{"compound": "Rb2US2Cl4", "space_group": "C2/m", "method": "r2SCAN+rVV10", "mean Bader charge (Rb) [e]": 0.87, "mean Bader charge (U) [e]": 2.29, "mean Bader charge (S) [e]": -0.73, "mean Bader charge (Cl) [e]": -0.64}
{"compound": "HfTi2O", "space_group": "Cmmm", "method": "DFT-r2SCAN", "remark": "metallic, and in good metals electrons carry most of the heat", "electronic thermal conductivity by Wiedemann Franz at 300 K [W/(m K)]": 32, "bulk over shear modulus": 1.50, "longitudinal sound speed [km/s]": 6.05, "transverse sound speed [km/s]": 3.59, "mean sound speed [km/s]": 3.98, "Debye temperature [K]": 486, "minimum lattice thermal conductivity [W/(m K)]": 1.2}
{"compound": "Rb2ThPuS4", "space_group": "P2/m", "method": "r2SCAN+rVV10", "plasma frequency [eV]": 0.86, "rms Fermi velocity [×10⁵ m/s]": 1.66, "resistivity times mean free path [×10⁻¹⁶ Ω m²]": 126, "lowest plasma frequency [eV]": 0.35, "highest plasma frequency [eV]": 1.06, "resistivity times mean free path along best axis [×10⁻¹⁶ Ω m²]": 77.9}
{"compound": "Sr2ScPt3Ge4", "space_group": "P-4m2", "method": "DFT-r2SCAN", "unscreened plasma energy of free electrons [eV]": 4.02, "least unscreened plasma energy over polarisations [eV]": 2.85, "lowest plasmon [eV]": 13.68, "plasmonic quality −ε1/ε2 at 633 nm": 0.00, "sunlight absorbed by an opaque piece [%]": 44, "daylight through a 10 nm film [%]": 29}
{"compound": "Ba2SiTe2S2", "space_group": "P2_1/m", "method": "r2SCAN+rVV10", "distance to the next valence band [eV]": 0.39}
{"compound": "molybdenum(III) metaphosphate", "space_group": "Cc", "method": "r2SCAN+U", "mean spins with what they induce (Mo) [μB]": 3}
{"compound": "Ag3BiF6", "space_group": "P2_1/c", "method": "r2SCAN shifted to the HSE06 gap", "onset of direct absorption at 1 per μm [eV]": 4.25, "calculated onset above band gap [eV]": 0.32, "onset of direct absorption at 10 per μm [eV]": 4.53, "direct absorption at 589 nm [per μm]": 0.00, "efficiency of an ideal solar cell 0.5 μm thick by direct absorption [%]": 0.0}
{"compound": "CoRhGa2", "space_group": "P4/mmm", "method": "DFT-r2SCAN", "resistivity times mean free path along worst axis [×10⁻¹⁶ Ω m²]": 17.7}